Calculated properties

NbV8W3 in P3m1
functional: r2SCAN meta-GGA
Nb-site V_zz: 1.90 ×10²¹ V/m²
quadrupole asymmetry parameter for niobium: 0.00
absolute value of the nuclear quadrupole coupling constant of niobium: 14.7 MHz
Nb NQR frequency ν_NQR (highest line): 2.45 MHz